DFT results

crystal, space group, system, theory, remark, result
Fe₆CoPd₃Ni₂, P4mm, "Li on the Pd site (site 2 of 3), 8.33% Li", DFT-PBEsol, -, lattice constant a 2.601 Å; lattice constant c 21.28 Å; mean distance from the doped site to its 12 nearest neighbours 2.632 Å; change in volume per atom -0.657 %
SnGeSe3, P-31m, "Sb substituting for Sn, 1 in 6", hybrid DFT (HSE06), doubtful: it includes the strain energy of another functional's geometry, substitution energy 0.1 eV
FeAl3Si2, Pbcn, -, DFT (LDA), -, formation energy -0.3 eV per atom
Sc₂IrPt, P4/mmm, "(110)-oriented surface, 9.1 Å film", hybrid DFT (HSE06), doubtful, density of states within about 0.2 eV of the Fermi level 0.532 states/eV per atom
Na₂AgCl₃, I4/mmm, -, AM05, -, volume 22 Å³ per atom
FeB₂O₄, C2/c, "Al on the Fe site, 1 in 4", DFT-PBEsol, not the ground state, density of states within about 0.4 eV of the Fermi level 0.130 states/eV per atom; spin polarisation near the Fermi level -99.89 %; net spin moment of the cell 11 μB; largest spin moment on one atom 3.284 μB
TiTaW, P3m1, "(112̄0)-oriented surface, 11.3 Å film", hybrid DFT (HSE06), -, computed band gap 0.0 eV
LuInI6, C2, "sheet, 2 layers", HSE06+D3, -, computed smallest direct gap 2.727 eV
Nb₆RhAu, Pm3̄, -, hybrid DFT (HSE06), -, density of states within about 0.4 eV of the Fermi level 0.753 states/eV per atom
Ti₂InN, P6₃/mmc, -, hybrid DFT (HSE06), -, density of states within about 0.4 eV of the Fermi level 0.352 states/eV per atom
ScInO, R3̄m, -, MACE-MPA-0 (machine-learned potential), without LO-TO splitting, highest zone-center phonon 425 cm⁻¹
TiSn₃S₃Se₅, Pm, "2D slab, 1 layer", r2SCAN+D3(BJ), -, formation energy -0.6 eV per atom
Mg2Ru2Sn, P4/mbm, "(100) surface, 9.9 Å film", hybrid DFT (HSE06), -, density of states within about 0.2 eV of the Fermi level 0.498 states/eV per atom
Ge₂As₂Te₅, P3̄m1, "Nb on the As site, 1 in 8", DFT (LDA), -, substitution energy 0.0 eV
Sc₄AgCu₂Ga, R3̄m, "(101̄0)-oriented surface, 6.7 Å film", vdW-DF2, -, density of states within about 0.2 eV of the Fermi level 1.024 states/eV per atom
Sr₄YTe₅, I4/m, "neutral Te vacancy (next to 4 Sr and 2 Y), 30-atom cell", MS-B86bl, -, density of states within about 0.4 eV of the Fermi level 0.370 states/eV per atom
fcc NpH₂, -, "Hf on the Np site, 1 in 16", MACE-MPA-0 (machine-learned potential), not the ground state, substitution energy -1.2 eV
Ca₅Pd₄Au, P4/mmm, "(101)-oriented surface, 13.7 Å film", HISS, -, work function 3.3 eV
La2BiO2, I4/mmm, -, DFT (LDA), -, density of states within about 0.4 eV of the Fermi level 0.167 states/eV per atom
ordered InP₀.₇₅As₀.₂₅, Pmm2, "Sn on the As site, 1 in 4", DFT-PBEsol, -, substitution energy 1.5 eV
Cs₂AuCdO, P2₁/m, -, DFT-PBEsol, -, density of states within about 0.2 eV of the Fermi level 0.204 states/eV per atom; shear modulus (Hill average) 4.16 GPa; Young's modulus (Hill average) 11.52 GPa; Poisson's ratio (Hill average) 0.385; longitudinal speed of sound in a polycrystal 1.851 km/s; transverse speed of sound in a polycrystal 0.800 km/s
V₆RuCo, Pm3̄, "Ni on the Co site, 1 in 4", hybrid DFT (HSE06), -, substitution energy -0.5 eV
HfTiCu, P4/nmm, "(001)-oriented surface, 10.6 Å film", PET-MAD-S 1.6 (machine-learned potential), -, surface energy 2.5 J/m²
HfZr₂Ag, P4/mmm, -, DFT (r2SCAN), -, formation energy -0.1 eV per atom